Simulation summary

We ran DFT-r2SCAN on a (0 1 0)-oriented strontium orthogermanate surface in Fddd (13.0 Å film) and found that its ionization potential is 5.4 eV.
We ran DFT-PBEsol on neutral v(In) in a sheet of InSe2 (24-atom cell) (remark: doubtful) and found that its WF is 5.3 eV.